Simulation summary

At the GGA-PBE level, a neutral Mg-on-Ta antisite in MgTaNbO6 (P-421m) (36-atom cell) (remark: doubtful) shows a total spin moment ms of the cell of 0.000 Bohr magnetons and a max. atomic spin moment ms of 0.000 Bohr magnetons.

According to LDA, substitutional B on the C site (B_C) in Cs₂PdC₂ (P-3m1, trigonal) (1 in 12) (remark: doubtful) has a total spin moment ms of the cell of 1 Bohr magnetons and a max. atomic spin moment ms of 0.190 Bohr magnetons.

At the GGA-PBE level, Bi substituting for Pt in Rb2PtCl4 (P4/mmm) (1 in 4) shows a total spin moment ms of the cell of 1 Bohr magnetons and a max. atomic spin moment ms of 0.297 Bohr magnetons.

At the GGA-PBE level, substitutional Zn on the Ni site (Zn_Ni) in awaruite (Ni₃Fe) (1 in 24) (remark: doubtful) shows a total spin moment ms of the cell of 37.09 Bohr magnetons.

At the GGA-PBE level, Zn substituting for Cu in ScCu2InO4 (P-3m1) (12.5% Zn) (remark: doubtful) shows a total spin moment ms of the cell of 0.114 Bohr magnetons and a max. atomic spin moment ms of 0.018 Bohr magnetons.

At the GGA-PBE level, a neutral vacancy on the In sublattice (V_In) in beta-indium(II) selenide (32-atom cell) (remark: doubtful) shows a total spin moment ms of the cell of 0.355 Bohr magnetons and a max. atomic spin moment ms of 0.019 Bohr magnetons.

At the GGA-PBE level, substitutional N on the O site (N_O) (site 2 of 4) in yttrium orthotantalate (P2₁, monoclinic) (1 in 16) shows a total spin moment ms of the cell of 1 Bohr magnetons and a max. atomic spin moment ms of 0.521 Bohr magnetons.

According to PW91, substitutional N on the O site (N_O) (site 4 of 5) in Mg₂Zn₃O₅ (R3m, rhombohedral) (1 in 15) (remark: doubtful: the moment doesn't fit the electron count, so bands are partly filled on this k-mesh) has a total spin moment ms of the cell of 0.781 Bohr magnetons and a max. atomic spin moment ms of 0.375 Bohr magnetons.

At the GGA-PBE level, substitutional Mn on the Li site (Mn_Li) in Li₂PNO₆ (R32, rhombohedral) (1 in 8) (remark: doubtful: the moment doesn't fit the electron count, so bands are partly filled on this k-mesh) shows a total spin moment ms of the cell of 4.593 Bohr magnetons and a max. atomic spin moment ms of 4.112 Bohr magnetons.

According to GGA-PBEsol, a neutral vacancy on the Mg sublattice (V_Mg) in post-perovskite magnesium metagermanate (30-atom cell) has a total spin moment ms of the cell of 2.001 Bohr magnetons and a max. atomic spin moment ms of 0.306 Bohr magnetons.

According to TPSS, substitutional O on the Cl site (O_Cl) (site 3 of 3) in Rb₃Mn₂Cl₇ (I4/mmm, tetragonal) (14.3% O) has a total spin moment ms of the cell of 9 Bohr magnetons and a max. atomic spin moment ms of 4.101 Bohr magnetons.

According to GGA-PBEsol, a neutral vacancy on the In sublattice (V_In) in InAlP₂ (P3m1, trigonal) (36-atom cell) (remark: doubtful) has a total spin moment ms of the cell of 0.250 Bohr magnetons and a max. atomic spin moment ms of 0.063 Bohr magnetons.

According to GGA-PBE, a neutral Zn-on-Sn antisite in ZnSnN2 (R3m) (28-atom cell) (remark: doubtful) has a total spin moment ms of the cell of 0.168 Bohr magnetons and a max. atomic spin moment ms of 0.039 Bohr magnetons.

At the AM05 level, a neutral Ti antisite on the vanadium site (Ti_V) in TiVO₃ (R3c, rhombohedral) (40-atom cell) (remark: not the ground state) shows a total spin moment ms of the cell of 14.92 Bohr magnetons and a max. atomic spin moment ms of 1.909 Bohr magnetons.

At the GGA-PBE level, neutral interstitial N (Nᵢ) in Li₁₆Nb₂N₈O (R-3, rhombohedral) (27-atom cell) shows a total spin moment ms of the cell of 1 Bohr magnetons and a max. atomic spin moment ms of 0.299 Bohr magnetons.

According to GGA-PBEsol, substitutional H on the O site (H_O) (site 3 of 6) in Ta₃NbO₁₀ (Amm2, orthorhombic) (1 in 20) (remark: doubtful) has a total spin moment ms of the cell of 0.082 Bohr magnetons and a max. atomic spin moment ms of 0.012 Bohr magnetons.

According to PBE+D3, Ga substituting for Ge (site 1 of 3) in Ge3SiO8 (Pmmm) (1 in 9) (remark: doubtful) has a total spin moment ms of the cell of 0.003 Bohr magnetons and a max. atomic spin moment ms of 0.000 Bohr magnetons.

According to LDA, a neutral vacancy on the Cl sublattice (V_Cl) in hafnium chloronitride (Pmmn, orthorhombic) (24-atom cell) has a total spin moment ms of the cell of 0.983 Bohr magnetons and a max. atomic spin moment ms of 0.321 Bohr magnetons.

According to GGA-PBEsol, a neutral O vacancy (site 1 of 3) in GeTi3O8 (Immm) (36-atom cell) (remark: doubtful: the moment doesn't fit the electron count, so bands are partly filled on this k-mesh) has a total spin moment ms of the cell of 1.167 Bohr magnetons and a max. atomic spin moment ms of 0.178 Bohr magnetons.

According to GGA-PBE, a neutral vacancy on the Zn sublattice (V_Zn) in a sheet of indium zinc sulfide (28-atom cell) (remark: doubtful: the moment doesn't fit the electron count, so bands are partly filled on this k-mesh) has a total spin moment ms of the cell of 1.875 Bohr magnetons and a max. atomic spin moment ms of 0.324 Bohr magnetons.

According to GGA-PBE, a neutral vacancy on the N sublattice (V_N) (next to 3 Al and 1 Ga) in GaAlN₂ (P3m1, trigonal) (32-atom cell) (remark: doubtful: the moment doesn't fit the electron count, so bands are partly filled on this k-mesh) has a total spin moment ms of the cell of 0.540 Bohr magnetons and a max. atomic spin moment ms of 0.045 Bohr magnetons.

At the GGA-PBEsol level, substitutional In on the Ge site (In_Ge) in SiGeN₂O (P2₁, monoclinic) (1 in 6) shows a total spin moment ms of the cell of 1 Bohr magnetons and a max. atomic spin moment ms of 0.270 Bohr magnetons.

At the GGA-PBEsol level, substitutional Sn on the In site (Sn_In) in InAlS₃ (R3c, rhombohedral) (1 in 6) (remark: doubtful) shows a total spin moment ms of the cell of 0.250 Bohr magnetons and a max. atomic spin moment ms of 0.047 Bohr magnetons.

According to r²SCAN, a neutral vacancy on the Zn sublattice (V_Zn) in defect chalcopyrite zinc aluminum selenide (35-atom cell) has a total spin moment ms of the cell of 2 Bohr magnetons and a max. atomic spin moment ms of 0.202 Bohr magnetons.

At the r²SCAN level, substitutional N on the O site (N_O) (site 2 of 8) in HfTi₃O₈ (Cm, monoclinic) (6.25% N) shows a total spin moment ms of the cell of 1 Bohr magnetons and a max. atomic spin moment ms of 0.559 Bohr magnetons.

According to GGA-PBE, a neutral vacancy on the Si sublattice (V_Si) (site 2 of 2) in CdZnSi₂O₆ (R3, rhombohedral) (40-atom cell) has a total spin moment ms of the cell of 4 Bohr magnetons and a max. atomic spin moment ms of 0.483 Bohr magnetons.

According to GGA-PBEsol, substitutional Cu on the Zn site (Cu_Zn) (site 1 of 4) in MgZn₂O₃ (P3m1, trigonal) (1 in 12) has a total spin moment ms of the cell of 1 Bohr magnetons and a max. atomic spin moment ms of 0.563 Bohr magnetons.

According to GGA-PBE, a neutral vacancy on the Si sublattice (V_Si) (site 2 of 2) in alpha-trisilicon tetranitride (P31c, trigonal) (28-atom cell) has a total spin moment ms of the cell of 4 Bohr magnetons.

According to GGA-PBEsol, substitutional Te on the Br site (Te_Br) in lithium bromide (I4/mmm, tetragonal) (under +2% of biaxial strain in the (001) plane, 1 in 16) has a total spin moment ms of the cell of 1 Bohr magnetons and a max. atomic spin moment ms of 0.374 Bohr magnetons.

At the r²SCAN level, a neutral vacancy on the Li sublattice (v_Li) (6-fold site) in Li₂MnV₃O₈ (R3, rhombohedral) (28-atom cell) shows a total spin moment ms of the cell of 15 Bohr magnetons and a max. atomic spin moment ms of 4.235 Bohr magnetons.

According to r²SCAN, substitutional Ir on the Pt site (Ir_Pt) in Ti₂Pt₂SiGe (P-4m2, tetragonal) (1 in 8) (remark: doubtful: the moment doesn't fit the electron count, so bands are partly filled on this k-mesh) has a total spin moment ms of the cell of 0.776 Bohr magnetons and a max. atomic spin moment ms of 0.096 Bohr magnetons.

At the GGA-PBEsol level, a neutral vacancy on the Ru sublattice (V_Ru) in RuCo₃Si₄ (R3, rhombohedral) (32-atom cell) shows a total spin moment ms of the cell of 1.318 Bohr magnetons and a max. atomic spin moment ms of 0.341 Bohr magnetons.